Simulation summary

Task: estimate the r²SCAN result for an O atom (bonded to 3 Ga; 2.64 Å from the defect) at interstitial H (charge +1; as a hydroxyl; nearest metals Ga at 2.4 Å, In at 2.7 Å, Ga at 2.8 Å, Zn at 2.9 Å and Ga at 2.9 Å) in low-density amorphous structure of InGaZnO$_4$ at 5.53 grams per cubic centimetre (remark: not checked against measurements; a learned potential made the glass; without the cell's charged background, about 0.2 eV higher per unit of positive charge; with the core hole its sign may differ).
Answer: initial-state contribution to the O 1s binding energy shift from the average over O atoms in the defect-free film 0.90 eV and initial-state O 1s core-level binding energy shift relative to the same atom in the defect-free structure 0.14 eV